| crystal | symmetry | system | theory | remark | result |
|---|---|---|---|---|---|
| Y3Ni2Si2 | Immm, No. 71 | - | MACE-MPA-0 (machine-learned potential) | - | volume per atom 20 Å^3/atom |
| MgTi4InN2 | P-6m2, No. 187 | P replacing N, 1/8 substitution | r²SCAN | - | lattice parameter a 3.108 angstrom; c lattice constant 14.33 angstrom; mean dopant-site bond length (CN = 6) 2.291 angstrom; lattice volume change on a per-atom basis 3.370 % |
| RuCoAl | Cmcm, No. 63 | (001) surface plane, 6.4 Å thick layer | PET-OMat-S (machine-learned potential) | - | E_surf 1.7 J m-2 |
| FePt2Au | - | (11-20) thin film, thickness: approx. 8 Å | HSE | - | net spin moment 1.0 Bohr magnetons per atom |
| NaGaTe2 | I-42d, No. 122 | Ge replacing Ga, 1/8 substitution | GGA-PBEsol | doubtful: the moment doesn't fit the electron count, so bands are partly filled on this k-mesh | computed widest DOS gap near the Fermi level EF 0.697 eV; computed E_LUMO − E_HOMO 0.000 eV |
| Mg3Y3Ir2Au | P-62m | (10-10) surface, 12.7 Å film | GGA-PBEsol | - | work function Φ 3.0 eV |
| chalcopyrite CuGaS2 | I-42d, No. 122 | Zn replacing Ga, 1/8 substitution | SevenNet-l3i5 (machine-learned potential) | - | substitution energy 0.1 eV |
| YSc2ZrSb2 | I4mm, No. 107 | - | HSE12s | - | computed band gap Eg 0.0 eV |
| Au3Sb2 | - | (0001) thin film, approx. thickness 8 Å, Pt instead of the outermost Au | GGA-PBEsol | - | DOS within ~0.2 eV of EF 0.536 states/eV per atom |
| ZrVTe4 | - | neutral Zr vacancy in a sheet, 36-atom cell | r2SCAN+rVV10 | - | DOS within ~0.4 eV of EF 0.461 states/eV per atom; spin polarisation of the electronic states near the Fermi level 51.70 %; M_tot per cell 8.394 μ_B; largest on-site spin moment 1.802 μ_B |
| Y2AuSi2 | P4/mbm, No. 127 | (100) surface plane, 6.8 Å thick layer | r2SCAN+rVV10 | doubtful: it includes the strain energy of another functional's geometry | E_surf 1.5 J m-2 |
| RbLi2F3 | I4/mmm, No. 139 | neutral F vacancy (4-fold site), supercell of 30 atoms | HSE | - | computed widest DOS gap near the Fermi level EF 6.654 eV; computed E_LUMO − E_HOMO 1.700 eV; M_tot per cell 1 μ_B; largest on-site spin moment 0.014 μ_B |
| Co3Cu2 | Cm, No. 8 | Au replacing Cu (next to 10 Co and 2 Cu), 1/12 substitution | optB88-vdW | - | DOS within ~0.4 eV of EF 1.083 states/eV per atom; spin polarisation of the electronic states near the Fermi level -65.61 %; M_tot per cell 28.22 μ_B; largest on-site spin moment 1.595 μ_B |
| CoAu2In2 | P3m1, No. 156 | Ga replacing Au (11-fold site), 1/12 substitution | SOGGA | - | DOS within ~0.4 eV of EF 0.790 states/eV per atom; largest on-site spin moment 1.192 μ_B |
| ScInMnSe3 | Cmcm, No. 63 | (110) surface plane, 7.4 Å thick layer | GGA-PBEsol | not the ground state | net spin moment 0.8 Bohr magnetons per atom |
| CaLa2ThN4 | I4/mmm, No. 139 | - | HSE | - | computed band gap Eg 1.1 eV |